Calculated properties

Q: What does r²SCAN+rVV10 give for Tl₃AgSe₂ (P2₁/c)?
A: The E_form is -0.3 eV/atom.

Q: What does r²SCAN+rVV10 give for copper iron selenide (Pna2₁)?
A: The E_form is -0.3 eV/atom.

Q: What does r²SCAN give for Li₂MgTiO₄ (P2₁/c)?
A: The E_form is -2.8 eV/atom.

Task: estimate the r²SCAN+U+rVV10 result for BaCrO₂ (P4/mmm).
Answer: E_form -2.4 eV/atom

Task: estimate the HSEsol result for BaCu₂SiSe₄ (Ama2).
Answer: E_form -1.0 eV/atom

Task: estimate the r²SCAN+rVV10 result for ordered Cs₀.₄Li₀.₆I (C2/m).
Answer: E_form -1.5 eV/atom

Task: estimate the GGA-PBEsol result for CsCo₂Se₂ (I4/mmm).
Answer: E_form -0.5 eV/atom

Q: What does r²SCAN give for RaMnFe2O6 (Cm)?
A: The E_form is -2.0 eV/atom.

Task: estimate the GGA-PBE result for NiAs-type VTe (P63/mmc).
Answer: E_form -0.2 eV/atom

Task: estimate the r²SCAN+rVV10 result for Tl5InTe3 (P31m).
Answer: E_form -0.3 eV/atom

Q: What does r²SCAN give for GdW2N4 (Pmm2)?
A: The E_form is -1.0 eV/atom.

Task: estimate the r²SCAN+D3 result for La₂GaI₂ (R3̄m).
Answer: E_form -1.2 eV/atom